{"compound": "SnSi7C3Ge5", "space_group": "R3m", "system": "+2.25% shear strain between [1-100] and [11-20]", "method": "GFN1-xTB (tight binding)", "electronic density of states near the Fermi level (within about 0.4 eV) [states/eV per atom]": 0.112}
{"compound": "ordered SiAs0.5P0.5", "space_group": "Amm2", "system": "on the lattice of Ge2AsP", "method": "BEEF-vdW", "electronic density of states near the Fermi level (within about 0.4 eV) [states/eV per atom]": 0.227}